First-principles data

1. the gas-phase ion-pair formation e⁻ + IF → I⁺ + F⁻ + e⁻: r2SCAN-D4//ωB97X-D3(BJ) (remark: not checked against measurements) thermochemical reaction threshold ΔE(0 K) 9.79 eV
2. clean tungsten (110) surface, reaction Ru(PhEt)(Et-chd) → C16H21Ru* + H* (by C-H scission; Ru(PhEt)(Et-chd) = (1-ethyl-1,4-cyclohexadiene)(ethylbenzene)ruthenium), 1.13 nm² cell, gas at 10 Pa: transition-state theory on optB88-vdW//r2SCAN+rVV10 (remark: r2SCAN+rVV10 missed its lab check on sticking probabilities; crowded by its periodic images; the adsorbed molecule has a nearly broken bond) Arrhenius activation energy Ea with the adsorbed state as initial state, T = 250 °C 0.18 eV, decadic logarithm of the rate coefficient in s⁻¹ for reaction out of the adsorbed state at 250 °C 12.2
3. CH3CH2O(ads) → CH3CHO(ads) + H(ads) on the Co(0001) surface: harmonic transition-state theory on rev-vdW-DF2 (remark: this method missed its lab check on barriers) log10(k1/s⁻¹), forward step, T = 200 °C 5.4, log10(k1/s⁻¹), forward step, T = 300 °C 6.7, log10(k1/s⁻¹), forward step, T = 400 °C 7.6, log10 kb (s⁻¹ per site, unit coverages) at 300 °C 8.4
4. a-InGaZnO4 (cooling rate 3 K/ps), O atom (bonded to 2 In and 2 Zn; 2.95 Å from the defect) at interstitial H (charge +1; as a hydroxyl; nearest metals Zn at 2.4 Å, Zn at 2.4 Å, In at 2.6 Å, Zn at 2.7 Å and In at 2.9 Å): LAK on r2SCAN geometries (remark: such values missed their lab check; a learned potential made the glass) ¹⁷O quadrupolar coupling constant C_Q 2.68 MHz
5. the reaction SiBr2Cl* → SiBr2* + Cl* on Si/Ti-terminated C54-TiSi2(131) (axes a < b < c): harmonic transition-state theory on rev-vdW-DF2 (remark: this method missed its lab check on barriers; a reactant or product has no intact minimum; further bonds break past the saddle) log10(k1/s⁻¹), forward step, T = 200 °C 11.3, log10(k1/s⁻¹), forward step, T = 300 °C 11.5, log10(k1/s⁻¹), forward step, T = 400 °C 11.7
6. Sc(Me-amd)3/Al(CH3)2Cl/H2 thermal ALD sequence for Al3Sc on the Al/Sc-terminated Al3Sc(111) surface, doses: 10 Pa for 2 s then 100 Pa for 10 s then 100 Pa for 10 s, with 5 s purges, Me-amd: N,N'-dimethylacetamidinate: a mean-field microkinetic model on optB88-vdW//rev-vdW-DF2 (worse than guessing on published processes) (remark: this model missed its lab check; the precursor already loosens a ligand as it lands; the model has no sink for the precursor's carbon, so any that stays limits growth; saturation is unsure, as dense layers rebuild the surface; the cycles deposit an excess of the co-reactant's metal, with solid AlN favoured; the co-reactant alone keeps depositing its own metal; not yet steady) net growth per cycle (GPC) of Al at 400 °C 1.1 atoms/nm², net growth per cycle (GPC) of Sc at 400 °C 0.00 atoms/nm²
7. EtOH adsorbed on AlN(0001), with NH2 on three in four of the top Al atoms and NH3 on the rest, coverage 1.00 per nm², intact: r2SCAN+rVV10 (remark: the slab has an unscreened polarization field) Q_Bader(adsorbate), net -0.05 e, change in vacuum level on adsorption 0.28 eV
8. α-cristobalite SiO2(101) surface with 4.9 single silanol groups per nm², surface O atom (bonded to Si, and to Sn of the adsorbate; 0.4 Å below the adsorbate-free surface's top heavy atom) beside the adsorbed product of the step Sn-O-H* + HfCl4 → Sn-O-HfCl3* + HCl (earlier: SnCl4 binds at O-H and loses Cl as HCl, then H2O replaces the grafted group's Cl with OH, releasing HCl (three times)), coverage 0.61 per nm²: PBEsol ΔSCF on r2SCAN+rVV10 geometries (remark: its lab check passed, but had no case like this; the product may have lower forms) O 1s binding energy (referenced to the vacuum level of the adsorbate-free surface, calibrated to one measured line) 537.48 eV, O 1s relative binding energy (substrate line set to zero) -0.47 eV